Calculations on BMe3 adsorbed on Si(100)-(2×1), with one OH and one H on each dimer, and every OH on the same side of the row (molecular adsorption, coverage 0.85 nm⁻²) with r²SCAN+rVV10 yield a d<sub>min</sub>(B_ads-O_surf) of 1.76 angstrom and a largest change in B-C bond length on adsorption of 0.041 angstrom.

Calculations on the reaction Si-O + H2O → Si-OH + H-O of one molecule with one Si-O bond in amorphous ZrSiO4 (at one 1.58 Å bond picked as typical, with the attacked Si bonded to 4 O, and the leaving O to 1 Si and 1 Zr at an angle of 140° to the bond, in the product) with r²SCAN+rVV10 (remark: a learned potential made the glass; other bonds change too; the attacked bond doesn't fully break) yield a Si···O separation of the attacked centre and the leaving atom of 1.86 angstrom, a d(Si–O) between the attacked atom and the O from the molecule of 1.72 angstrom, an O(molecule)–H(transferred) distance of 2.68 angstrom and a distance between the leaving O and the transferred H of 0.97 angstrom.

With harmonic transition-state theory on RPBE//rev-vdW-DF2, we obtain for the elementary step CH<sub>3</sub>C* + * → CH<sub>2</sub>C* + H* on CoSi<sub>2</sub>(111) with Si termination a log10 k<sub>f</sub>(200 °C) in s⁻¹ of 3.0, a log10 k<sub>f</sub>(300 °C) in s⁻¹ of 4.6, a log10 k<sub>f</sub>(400 °C) in s⁻¹ of 5.8 and a log10 of the site-normalized backward rate constant in s⁻¹ at unit coverages, 300 °C of 4.7.

With r²SCAN-D4/SMD//B3LYP-D4, we obtain for the aqueous cleavage of the Zr-O bond of Zr(OH)3-OSi(OH)3 (a cluster model of a silicate of Zr) by acid hydrolysis with H3O⁺ (hydrolysis reaction, 3 additional explicit waters, etchant concentration 1 mol/L) (remark: this method missed its lab check; includes the metal's uptake of water; the metal may hold too few waters; forms with a further bridge, which can be much lower, were left out) a Gibbs free energy of the reactant complex relative to the separated reactants at 25 °C of -55.9 kJ/mol, a Gibbs free energy of activation for Zr–O bond cleavage at 25 °C relative to the separated reactants of 1.1 kJ/mol and a Gibbs energy ΔG of the post-reactive complex relative to the reactants at infinite separation (25 °C) of -32.3 kJ/mol.

Calculations on the reaction RuBr<sub>4</sub>(g) → RuBr<sub>3</sub>(g) + Br(g) with r²SCAN-D4//ωB97X-D3(BJ) (remark: not checked against measurements) yield a bond dissociation energy (BDE) at 0 K of 2.23 eV.

Calculations on tetragonal (P42/nmc) Hf<sub>0.5</sub>Zr<sub>0.5</sub>O<sub>2</sub>:Ga with Ga at a cation-site fraction of 18.8% and compensating V_O at an O-site fraction of 4.69% (unstressed, disorder represented by a single Hf<sub>13</sub>Zr<sub>13</sub>Ga<sub>6</sub>O<sub>61</sub> quasirandom cell) with r²SCAN+rVV10 (remark: the tetragonal cell is distorted, and is tetragonal only on average) yield an effective coordination number (ECN) of O of 3.1 and a mean bond distance of O to its bonded neighbours of 2.086 angstrom.

With PBE0-D3(BJ)/SMD//B3LYP-D4 with no outer waters, we obtain for the aqueous half-reaction [MoO2Cl2(OH)]²⁻ + H2O + H⁺ + e⁻ ⇌ [MoCl2(OH)4]²⁻ (remark: the same calculation in ωB97M-V/SMD missed its lab check; the method's mean absolute error on like measurements is 0.38 V) an E⁰ vs. standard hydrogen electrode of -0.26 V.

Calculations on w-ZnO with Li at 8.33% of the metal sites and charge-balancing vacancies at 4.17% of the O sites (zero stress, single Zn<sub>44</sub>Li<sub>4</sub>O<sub>46</sub> SQS, monodomain state) with r²SCAN (remark: not checked against measurements) yield an elastic constant C<sub>11</sub> of 176 GPa, an elastic constant C<sub>12</sub> of 105 GPa, an elastic constant C<sub>13</sub> of 93 GPa, an elastic constant C<sub>33</sub> of 186 GPa and an elastic constant C<sub>44</sub> of 33 GPa.

Calculations on the gas-phase ligand exchange Ni(tmeda)Cl2 + Si2H6 → NiH(tmeda)Cl + SiH3SiH2Cl (tmeda: tetramethylethylenediamine) with transition-state theory with Eckart tunneling on ωB97M-V//ωB97X-D3(BJ) (remark: not checked against measurements) yield a common logarithm of the limiting high-pressure reaction probability per collision at 100 °C of -17.2, a common logarithm of the limiting high-pressure reaction probability per collision at 200 °C of -14.9, a common logarithm of the limiting high-pressure reaction probability per collision at 300 °C of -13.3 and a common logarithm of the limiting high-pressure reaction probability per collision at 400 °C of -12.3.

With r²SCAN, we obtain for a freestanding 0.63 nm thick membrane with (110) surface orientation, made of cubic RuAl (No. 221) (3-atomic-layer slab, ordered H adsorption on the top side at a coverage of 7.9 × 10¹⁴ atoms/cm², conduction along [001] at 300 K) (remark: not checked against measurements; magnetic here, unlike the bulk, perhaps spuriously; functionals differ widely on its moments) a ballistic-limit G/W (chemical potential shift Δμ = -0.2 eV) of 9.01 G₀/nm, a ballistic-limit G/W (chemical potential shift Δμ = -0.1 eV) of 7.70 G₀/nm, a ballistic-limit G/W (chemical potential shift Δμ = +0.1 eV) of 7.57 G₀/nm and a ballistic-limit G/W (chemical potential shift Δμ = +0.2 eV) of 8.28 G₀/nm.

Calculations on a Cl substitutional on As in AlAs (charge state +2) with r²SCAN yield an off-center displacement of Cl of 0.03 angstrom.

Calculations on the intrinsic stacking fault on (111) in a random fcc Cu0.75Ag0.25 alloy (without segregation) with r²SCAN (remark: rough) yield a fault-normal expansion of 0.02 angstrom.